Computed values

According to HSE06 hybrid DFT, tetragonal CdSn₄Te₅ (I4/mmm, No. 139) has a formation energy per atom of -0.29 eV atom⁻¹.
At the TPSS level, tetragonal Ti₃Mo₂Zn (P4/mmm, No. 123) shows a formation energy per atom of -0.14 eV atom⁻¹.